DFT results

According to BLYP, monoclinic Ge2 Te5 in C2/m (remark: doubtful: it includes the strain energy of another functional's geometry) has an E$_{form}$ of 0.05 eV per atom.
At the r²SCAN level, hexagonal Ge1 Mn3 in P6$_{3}$/mmc (remark: doubtful) shows an E$_{form}$ of -0.08 eV per atom.
According to HSE06, trigonal Cu1 H6 Ir1 Li2 in P-3m1 has an E$_{form}$ of -0.37 eV per atom.
At the WC level, orthorhombic Hf2 Ru1 Sn2 Zr4 in Amm2 (remark: doubtful: it includes the strain energy of another functional's geometry) shows an E$_{form}$ of -0.44 eV per atom.
At the GGA-PBEsol level, trigonal Br6 Cr1 Na3 in P-31c shows an E$_{form}$ of -1.35 eV per atom.
At the r²SCAN level, Mg4CdHgSe6 in P1 shows an E$_{form}$ of -1.14 eV per atom.
According to HSE06, tetragonal In2 Zn1 Zr3 in P4/mmm (remark: doubtful: it includes the strain energy of another functional's geometry) has an E$_{form}$ of -0.35 eV per atom.
According to r²SCAN+rVV10, trigonal S6 Sn2 Zr1 in P-31c (remark: doubtful: it includes the strain energy of another functional's geometry) has an E$_{form}$ of -0.94 eV per atom.
According to PET-OMat-S (machine-learned potential), Ti4Fe2IrRh in P4/mmm has an E$_{form}$ of -0.61 eV per atom.
At the RPA@r²SCAN level, orthorhombic Rh1 Zr1 in Cmmm shows an E$_{form}$ of -0.77 eV per atom.
According to LAK, VMo2SiN2 in P4mm (remark: doubtful: it includes the strain energy of another functional's geometry) has an E$_{form}$ of -0.20 eV per atom.
According to r²SCAN+D3(BJ)-ATM, tetragonal Ag5 Cu3 in I4mm has an E$_{form}$ of 0.10 eV per atom.
At the SevenNet-l3i5 (machine-learned potential) level, orthorhombic Fe1 Ga1 Mn1 in Pnma shows an E$_{form}$ of -0.10 eV per atom.
At the vdW-DF2 level, In4Se5S3 in Cm (Cm order with 33% unlike pairs) (remark: doubtful: it includes the strain energy of another functional's geometry) shows an E$_{form}$ of -0.30 eV per atom.
According to LDA, monoclinic Ag1 Ga1 Hg2 S2 Se2 in Cm (remark: doubtful: it includes the strain energy of another functional's geometry) has an E$_{form}$ of -0.29 eV per atom.
According to mBEEF, La4InGa3O12 in P-1 (remark: doubtful: it includes the strain energy of another functional's geometry) has an E$_{form}$ of -2.91 eV per atom.
According to GGA-PBEsol, cubic Ge1 Mg6 O8 in Fm-3m has an E$_{form}$ of -2.60 eV per atom.
At the r²SCAN level, tetragonal Ge1 Pb1 Pt5 in P4/mmm shows an E$_{form}$ of -0.26 eV per atom.
According to HSE06, monoclinic Hg1 Pb3 S1 Se3 in Pm has an E$_{form}$ of -0.41 eV per atom.
According to PET-OMat-S (machine-learned potential), BSe in F-43m (remark: doubtful: it includes the strain energy of another functional's geometry) has an E$_{form}$ of 0.89 eV per atom.
At the GGA-PBEsol level, CaFe2C2 in I4/mmm shows an E$_{form}$ of -0.15 eV per atom.
According to LDA, monoclinic Hf1 Po1 Se4 in P2/m (remark: doubtful: it includes the strain energy of another functional's geometry) has an E$_{form}$ of -0.70 eV per atom.
At the RPA@PBEsol level, tetragonal Al2 Fe1 Pd1 in P4/mmm (remark: doubtful: it includes the strain energy of another functional's geometry) shows an E$_{form}$ of -0.62 eV per atom.
According to MS-B86bl, tetragonal Ga1 Pt1 Zr4 in I422 (remark: doubtful: it includes the strain energy of another functional's geometry) has an E$_{form}$ of -0.66 eV per atom.
According to r²SCAN, monoclinic Al5 Mo1 Ni1 Ti1 in P2 has an E$_{form}$ of -0.36 eV per atom.
At the r²SCAN level, rhombohedral Al2 B3 Ga2 N7 in R3m shows an E$_{form}$ of -0.89 eV per atom.
According to rev-vdW-DF2, trigonal Ge1 Ru2 Si1 in P3m1 (remark: doubtful: it includes the strain energy of another functional's geometry) has an E$_{form}$ of -0.38 eV per atom.
At the GGA-PBEsol level, AuCuPS4 in I-4 shows an E$_{form}$ of -0.16 eV per atom.
According to r²SCAN, hexagonal Al1 Y1 Zn2 in P6$_{3}$/mmc has an E$_{form}$ of -0.42 eV per atom.
At the GGA-PBEsol level, monoclinic Ge2 Ni1 Pt1 in P2$_{1}$/m shows an E$_{form}$ of -0.32 eV per atom.
According to MACE-MPA-0 (machine-learned potential), cubic Ba2 Co1 Se6 Zn1 in Fm-3m has an E$_{form}$ of -0.80 eV per atom.
At the r²SCAN level, orthorhombic Ge1 Ni2 Si3 Ti4 in Amm2 shows an E$_{form}$ of -0.72 eV per atom.